a-InGaZnO$_4$ at a low density of 4.75 g/cm³, Zn atom (neighbours O at 1.96, 1.97, 2.02 and 2.11 Å; nearest metal Zn at 2.99 Å; 4.05 Å from the defect) at an O vacancy (charge +1; the missing O was bonded to 1 In, 1 Ga and 1 Zn; nearest metals In at 1.8 Å, Zn at 2.0 Å, Ga at 2.8 Å, In at 3.6 Å and Zn at 4.0 Å) | LAK on r2SCAN geometries (remark: a learned potential made the glass; this form is never the stable one in HSE06) | s-channel spin population in the atom's projector augmented-wave sphere: -0.002 electrons | atomic p spin population (PAW sphere): -0.001 electrons | d spin density integrated over the atom's PAW sphere: 0.001 electrons
amorphous indium gallium zinc oxide with an atomic ratio of In:Ga:Zn = 2:3:1, In atom (neighbours O at 2.14, 2.20, 2.23 and 2.39 Å; nearest metal Zn at 3.21 Å; 1.85 Å from the defect) with the most spin in its sphere at an O vacancy (charge +1; the missing O was bonded to 1 In, 1 Ga and 1 Zn; nearest metals In at 1.9 Å, Zn at 2.3 Å, Ga at 2.6 Å, In at 3.0 Å and In at 3.2 Å) | DFT-r2SCAN (remark: a learned potential made the glass; this form is never the stable one in HSE06) | s-channel spin population in the atom's projector augmented-wave sphere: 0.210 electrons | atomic p spin population (PAW sphere): 0.097 electrons | d spin density integrated over the atom's PAW sphere: -0.002 electrons
amorphous In-Ga-Zn oxide (In:Ga:Zn = 1:1:2), Zn atom (neighbours O at 1.86, 1.94 and 2.24 Å; H at 1.69 Å; nearest metal Ga at 2.77 Å; 1.69 Å from the defect) at an O vacancy holding one H (charge 0; as H on metal; the missing O was bonded to 1 In and 3 Zn; nearest metals Zn at 1.7 Å, In at 1.9 Å, Zn at 2.1 Å, Zn at 2.6 Å and Zn at 3.5 Å) | DFT-r2SCAN (remark: a learned potential made the glass; it may ionize in a larger cell; this form is never the stable one in HSE06) | s-channel spin population in the atom's projector augmented-wave sphere: -0.004 electrons | atomic p spin population (PAW sphere): 0.002 electrons | d spin density integrated over the atom's PAW sphere: 0.020 electrons
amorphous indium gallium zinc oxide with an atomic ratio of In:Ga:Zn = 1:3:6, H atom (neighbours Zn at 1.59 Å (which has 3 O), Zn at 1.73 Å (4 O), Ga at 2.13 Å (3 O); nearest O at 2.43 and 2.59 Å) at an O vacancy holding one H (charge 0; as H on metal; the missing O was bonded to 1 Ga and 2 Zn; nearest metals Ga at 1.7 Å, Zn at 1.8 Å, Zn at 2.2 Å, Zn at 2.6 Å and Ga at 3.2 Å) | LAK on r2SCAN geometries (remark: a learned potential made the glass; this form is never the stable one in HSE06) | s-channel spin population in the atom's projector augmented-wave sphere: 0.051 electrons
amorphous indium gallium zinc oxide with an atomic ratio of In:Ga:Zn = 1:1:4, Zn atom (neighbours O at 1.92, 1.95 and 1.96 Å; nearest metal Ga at 2.70 Å; 1.92 Å from the defect) at an O vacancy (charge +1; the missing O was bonded to 1 In and 2 Zn; nearest metals Zn at 1.8 Å, In at 1.9 Å, Zn at 1.9 Å, Zn at 2.9 Å and In at 3.0 Å) | LAK on r2SCAN geometries (remark: a learned potential made the glass; this form is never the stable one in HSE06) | s-channel spin population in the atom's projector augmented-wave sphere: 0.008 electrons | atomic p spin population (PAW sphere): 0.026 electrons | d spin density integrated over the atom's PAW sphere: 0.017 electrons
amorphous indium gallium zinc oxide with an atomic ratio of In:Ga:Zn = 3:1:1, O atom (neighbours Zn at 1.91 Å (which has 4 O), Zn at 1.99 Å (4 O), Zn at 2.08 Å (4 O), In at 2.27 Å (6 O); 2.49 Å from the defect) at an O vacancy holding two H (charge +1; as two H on metals; the missing O was bonded to 1 In and 3 Zn; nearest metals Zn at 2.0 Å, Zn at 2.1 Å, In at 2.2 Å, Zn at 2.8 Å and Zn at 3.3 Å) | LAK on r2SCAN geometries (remark: a learned potential made the glass; the structure isn't a minimum in HSE06; this form is never the stable one in HSE06) | s-channel spin population in the atom's projector augmented-wave sphere: 0.003 electrons | atomic p spin population (PAW sphere): 0.123 electrons
amorphous In-Ga-Zn oxide (In:Ga:Zn = 4:1:1), In atom (neighbours O at 2.12, 2.15, 2.17, 2.26 and 2.30 Å; nearest metal Ga at 3.23 Å; 1.9 Å from the defect) at an O vacancy holding one H (charge 0; as H on metal; the missing O was bonded to 3 In and 1 Zn; nearest metals In at 1.9 Å, Ga at 1.9 Å, In at 2.5 Å, In at 3.0 Å and Zn at 3.0 Å) | HSE06 on r2SCAN geometries (remark: a learned potential made the glass; the structure isn't a minimum in HSE06; it may ionize in a larger cell; this form is never the stable one in HSE06) | s-channel spin population in the atom's projector augmented-wave sphere: 0.048 electrons | atomic p spin population (PAW sphere): 0.041 electrons | d spin density integrated over the atom's PAW sphere: 0.012 electrons
amorphous indium gallium zinc oxide with an atomic ratio of In:Ga:Zn = 1:3:2, O atom (neighbours Ga at 1.80 Å (which has 3 O), Zn at 1.92 Å (4 O), Ga at 1.95 Å (5 O); 2.48 Å from the defect) at an O vacancy (charge +1; the missing O was bonded to 2 In, 1 Ga and 1 Zn; nearest metals In at 1.7 Å, Ga at 1.8 Å, Zn at 2.6 Å, In at 2.6 Å and Ga at 3.7 Å) | DFT-r2SCAN (remark: a learned potential made the glass; this form is never the stable one in HSE06) | s-channel spin population in the atom's projector augmented-wave sphere: 0.003 electrons | atomic p spin population (PAW sphere): 0.065 electrons
amorphous Ga$_2$O$_3$, Ga atom (neighbours O at 1.84, 1.85, 1.89 and 1.91 Å; nearest metal Ga at 3.01 Å; 4.41 Å from the defect) at an O vacancy holding one H (charge 0; as H on metal; the missing O was bonded to 3 Ga; nearest metals Ga at 1.8 Å, Ga at 1.8 Å, Ga at 2.5 Å, Ga at 3.1 Å and Ga at 3.4 Å) | DFT-r2SCAN (remark: a learned potential made the glass; this form is never the stable one in HSE06) | s-channel spin population in the atom's projector augmented-wave sphere: 0.005 electrons | atomic p spin population (PAW sphere): 0.005 electrons | d spin density integrated over the atom's PAW sphere: 0.001 electrons
amorphous Ga-Zn oxide (Ga:Zn = 5:1), O atom (neighbours Ga at 1.77 Å (which has 4 O), Ga at 1.85 Å (4 O); 2.72 Å from the defect) at an O vacancy holding one H (charge 0; as H on metal; the missing O was bonded to 3 Ga; nearest metals Ga at 1.7 Å, Ga at 2.2 Å, Ga at 2.3 Å, Zn at 3.2 Å and Ga at 3.5 Å) | DFT-r2SCAN (remark: a learned potential made the glass; this form is never the stable one in HSE06) | s-channel spin population in the atom's projector augmented-wave sphere: 0.003 electrons | atomic p spin population (PAW sphere): 0.040 electrons
amorphous indium gallium zinc oxide with an atomic ratio of In:Ga:Zn = 3:1:2, In atom (neighbours O at 2.10, 2.16, 2.16 and 2.24 Å; nearest metal Zn at 3.01 Å; 2.1 Å from the defect) with the most spin in its sphere at an O vacancy (charge +1; the missing O was bonded to 3 In and 1 Zn; nearest metals Zn at 1.7 Å, In at 2.1 Å, In at 2.4 Å, In at 2.7 Å and In at 3.4 Å) | HSE06 on r2SCAN geometries (remark: a learned potential made the glass; it may ionize in a larger cell; this form is never the stable one in HSE06) | s-channel spin population in the atom's projector augmented-wave sphere: 0.124 electrons | atomic p spin population (PAW sphere): 0.065 electrons | d spin density integrated over the atom's PAW sphere: 0.007 electrons
amorphous oxide of Ga and Zn in the atomic ratio 1:1, Ga atom (neighbours O at 1.88, 1.89, 1.95, 1.99 and 2.00 Å; nearest metal Ga at 3.11 Å; 5.58 Å from the defect) at an O vacancy holding one H (charge 0; as H on metal; the missing O was bonded to 2 Ga and 1 Zn; nearest metals Zn at 1.9 Å, Ga at 1.9 Å, Ga at 2.3 Å, Zn at 3.3 Å and Ga at 3.3 Å) | HSE06 on r2SCAN geometries (remark: a learned potential made the glass; this form is never the stable one in HSE06) | s-channel spin population in the atom's projector augmented-wave sphere: -0.001 electrons | atomic p spin population (PAW sphere): -0.002 electrons | d spin density integrated over the atom's PAW sphere: 0.000 electrons
amorphous oxide of In and Ga in the atomic ratio 1:2, In atom (neighbours O at 2.10, 2.11, 2.12, 2.18 and 2.29 Å; nearest metal Ga at 3.22 Å; 3.1 Å from the defect) at an O vacancy (charge +1; the missing O was bonded to 1 In and 2 Ga; nearest metals In at 2.1 Å, Ga at 2.3 Å, Ga at 2.4 Å, In at 3.1 Å and Ga at 3.5 Å) | LAK on r2SCAN geometries (remark: a learned potential made the glass; this form is never the stable one in HSE06) | s-channel spin population in the atom's projector augmented-wave sphere: 0.004 electrons | atomic p spin population (PAW sphere): 0.000 electrons | d spin density integrated over the atom's PAW sphere: 0.001 electrons
amorphous indium gallium zinc oxide with an atomic ratio of In:Ga:Zn = 5:1:6, In atom (neighbours O at 2.11, 2.16, 2.18, 2.23, 2.31 and 2.36 Å; nearest metal Zn at 2.95 Å; 4.38 Å from the defect) at an O vacancy (charge +1; the missing O was bonded to 1 In, 1 Ga and 1 Zn; nearest metals Ga at 1.8 Å, Zn at 2.1 Å, In at 2.4 Å, Zn at 3.3 Å and Zn at 3.8 Å) | HSE06 on r2SCAN geometries (remark: a learned potential made the glass; it may ionize in a larger cell; this form is never the stable one in HSE06) | s-channel spin population in the atom's projector augmented-wave sphere: 0.002 electrons | atomic p spin population (PAW sphere): 0.001 electrons | d spin density integrated over the atom's PAW sphere: 0.000 electrons
amorphous oxide of In and Ga in the atomic ratio 1:1, Ga atom (neighbours O at 1.78, 1.79 and 1.90 Å; nearest metal In at 2.93 Å; 1.79 Å from the defect) at an O vacancy (charge +1; the missing O was bonded to 1 In and 2 Ga; nearest metals In at 1.5 Å, Ga at 1.8 Å, Ga at 3.5 Å, Ga at 3.5 Å and In at 3.5 Å) | HSE06 on r2SCAN geometries (remark: a learned potential made the glass; this form is never the stable one in HSE06) | s-channel spin population in the atom's projector augmented-wave sphere: 0.029 electrons | atomic p spin population (PAW sphere): 0.064 electrons | d spin density integrated over the atom's PAW sphere: 0.017 electrons
amorphous indium gallium zinc oxide with an atomic ratio of In:Ga:Zn = 1:4:1, Zn atom (neighbours O at 2.00, 2.01, 2.05, 2.07 and 2.30 Å; H at 1.75 Å; nearest metal Ga at 2.99 Å; 1.75 Å from the defect) at interstitial H (charge 0; as H on metal; nearest metals Zn at 1.7 Å, Ga at 2.1 Å, Ga at 2.6 Å, Ga at 2.7 Å and Ga at 3.1 Å) | LAK on r2SCAN geometries (remark: a learned potential made the glass; this form is never the stable one in HSE06) | s-channel spin population in the atom's projector augmented-wave sphere: -0.002 electrons | atomic p spin population (PAW sphere): 0.009 electrons | d spin density integrated over the atom's PAW sphere: 0.078 electrons